Simulation summary

## β-Ga2O3 [C2/m], Te on O's site, charge +1, spin 1/2, on the O site with 3 Ga at a mean 1.91 Å, about Cs symmetry, nucleus: Ga with 6 O at 1.94 to 2.10 Å, 4.37 Å from the atom with the most spin, mean of 2 alike
DFT-HSE06 results
remark: this charge is never the stable one
e²qQ/h for ⁶⁹Ga: 11.5 MHz
quadrupolar asymmetry parameter ηQ: 0.30
Voronoi spin population of the atom: 0.004 electrons
l = 0 projected spin population in the atom's PAW sphere: 0.001 electrons
net p-electron spin within the atom's projector augmented-wave sphere: 0.003 electrons
Nd↑ − Nd↓ in the atom's PAW sphere: 0.002 electrons

## wurtzite GaN [P63mc], Fe on Ga's site next to interstitial F, charge -1, spin 5/2, about Cs symmetry, nucleus: Ga with 4 N at 1.94 to 1.96 Å, 3.2 Å from the atom with the most spin, mean of 3 alike
r2SCAN on HSE06 geometries results
e²qQ/h for ⁶⁹Ga: -2.86 MHz
Voronoi spin population of the atom: 0.010 electrons